Simulation summary

BeZnSi2As4 (I-42m) / DFT (PBEsol) / Debye characteristic temperature from elastic data 411.0 K
Sr2Cu2HfSe5 (C2/m) / r2SCAN meta-GGA / Debye characteristic temperature from elastic data 241.0 K
Sr4BiTe2Br (I4/mmm) / GAM / Debye characteristic temperature from elastic data 179.3 K
Ba2AgAs (R3m) / DFT (PBEsol) / Debye characteristic temperature from elastic data 147.3 K
CSi5 (P2/m) / PET-OMAD-S (machine-learned potential) / Debye characteristic temperature from elastic data 638.6 K
Mg6ZnO7 (R-3m) / DFT (PBEsol) / Debye characteristic temperature from elastic data 822.2 K
YZn2Ge (P4/mmm) / HSE06 hybrid DFT / Debye characteristic temperature from elastic data 352.6 K
Al3N2P (I-4m2) / N12 / Debye characteristic temperature from elastic data 694.6 K
ordered Cd0.8Hg0.2Te (I-4m2) / DFT (PBEsol) / Debye characteristic temperature from elastic data 155.0 K
CsAuF5 (C2/m) / r2SCAN meta-GGA / Debye characteristic temperature from elastic data 168.8 K
CaFeOS (P21) / PET-OMat-S+D3(BJ) (machine-learned potential) / Debye characteristic temperature from elastic data 392.6 K
Mg2GeO4 (Fddd) / PET-OMat-S (machine-learned potential) / Debye characteristic temperature from elastic data 546.4 K
InGaAl3N5 (Imm2) / PET-OMAD-S (machine-learned potential) / Debye characteristic temperature from elastic data 634.0 K
WMo2Pt (Ama2) / DFT (PBEsol) / Debye characteristic temperature from elastic data 346.3 K
As2S2Se (Pnnm) / DFT (PBEsol) / Debye characteristic temperature from elastic data 310.3 K
Y2Sc2InN5 (R3m) / DFT (PBEsol) / Debye characteristic temperature from elastic data 628.8 K
Hf2WAg (P4/mmm) / DFT (PBEsol) / Debye characteristic temperature from elastic data 242.3 K
HgMg3S2Se2 (Pmm2) / DFT (PBEsol) / Debye characteristic temperature from elastic data 224.0 K
Cs2TeI4 (I4/mmm) / HISS / Debye characteristic temperature from elastic data 87.52 K
Ba2TiPbO6 (Amm2) / DFT (PBEsol) / Debye characteristic temperature from elastic data 410.8 K
ordered In0.5Al0.5Te (R-3m) / DFT (PBEsol) / Debye characteristic temperature from elastic data 189.8 K
Ti2Pt2GeSi (P-4m2) / DFT (PBEsol) / Debye characteristic temperature from elastic data 349.0 K
ZnSiO3 (R3c) / HSE06 hybrid DFT / Debye characteristic temperature from elastic data 857.9 K
HfCdGa2 (P4/mmm) / DFT (PBEsol) / Debye characteristic temperature from elastic data 287.8 K